Simulation summary

orthorhombic TaSbNbAsO<sub>10</sub> (space group Amm2, #38) / PBE (remark: doubtful: the cell and its end members may not have kept one structure) / ΔE<sub>mix</sub> vs. Amm2 Ta<sub>2</sub>NbAsO<sub>10</sub> and Amm2 Sb<sub>2</sub>NbAsO<sub>10</sub>: -2.051 meV atom⁻¹